| Formula | Symmetry | Case | Theory | Remark | Result |
|---|---|---|---|---|---|
| zinc tungstate (ZnWO<sub>4</sub>) | P-1, #2 | - | HSE | - | calculated electronic band gap 4.32 eV |
| ordered In<sub>0.25</sub>Al<sub>0.75</sub>As | Fmmm, #69 | - | GGA-PBEsol | - | lattice parameter a 7.585 Å; cell parameter along the b axis 7.602 Å; c 10.75 Å; ρ 5.308 g/cm³; mean nearest-neighbour distance 2.637 Å |
| ordered Sr<sub>0.25</sub>Ca<sub>0.75</sub>Po | Pm-3m, #221 | (110) biaxial strain, ε = +1% | HSEsol | - | calculated electronic band gap 2.07 eV |
| Ga2AlN2P | Imm2 | - | SCAN+rVV10 | - | E<sub>f</sub> -0.64 eV per atom |
| HfTa4C4P | I4/mmm | - | r²SCAN | - | calculated electronic band gap 0.00 eV |
| RbAgC<sub>2</sub> | P4<sub>2</sub>/mmc, #131 | - | GGA-PBEsol | - | elastic constant C<sub>33</sub> 12.11 GPa; elastic constant C<sub>44</sub> 2.23 GPa; Poisson's ratio ν<sub>H</sub> in the Hill approximation 0.294 |
| CoNi<sub>3</sub>Cu<sub>2</sub> | P3m1, #156 | - | GGA-PBEsol | - | lattice parameter a 2.466 Å; c 12.15 Å; ρ 9.397 g/cm³; mean nearest-neighbour distance 2.449 Å |
| Zr<sub>3</sub>NiLiCuAl<sub>3</sub> | P-62c, #190 | pressure: 12 GPa | r²SCAN | - | average volume per atom 15.2 Å^3/atom |
| SrV<sub>10</sub>O<sub>15</sub> | Cmce, #64 | uniaxial strain ε = +3% along [010] | GAM | - | maximum site-projected spin moment 2.222 μB |
| W<sub>3</sub>VCrN<sub>5</sub> | R3m, #160 | pressure: 3 GPa | r²SCAN | not the ground state | net magnetization 0.49 Bohr magnetons per atom |
| CdMgSeTe | R3m | - | evGW@r2SCAN | - | calculated lowest direct bandgap 2.448 eV |
| C<sub>4</sub>H<sub>12</sub>Sb<sub>10</sub>S<sub>8</sub> | P-1, #2 | pressure: 2 GPa | r2SCAN+D3(BJ) | - | average volume per atom 18.2 Å^3/atom |